DFT results

the transition state of the gas-phase protolysis HfCl4 + CH3CH2OH → Hf(CH3CH2O)Cl3 + HCl, singlet path by ωB97X-D3(BJ) -> Hf···Cl separation in the bond undergoing cleavage 2.77 Å, breaking-bond Hf-Cl MBO 0.39, H···O separation in the bond undergoing cleavage 1.44 Å, breaking-bond H-O MBO 0.19, r_Hf–O (forming bond) 2.00 Å, Mayer bond order between the bond-forming Hf and O atoms 0.85